CsBiCl₂F₂ (Cmcm) / DFT (r2SCAN) / high-frequency dielectric constant: 3.10
defect chalcopyrite CdIn2Se4 (I-4) / DFT (r2SCAN) / high-frequency dielectric constant: 6.72
NaIO₂F₂ (Cmcm) / DFT (r2SCAN) / high-frequency dielectric constant: 2.60 / lowest zone-center optical phonon frequency: 43 cm-1 / highest Γ-point phonon frequency including LO–TO splitting: 884 cm-1 / lowest IR-active phonon frequency: 66 cm-1 / zero-frequency birefringence: 1.18
CsAgZrSe₃ (Cmcm) / DFT (r2SCAN) / high-frequency dielectric constant: 8.13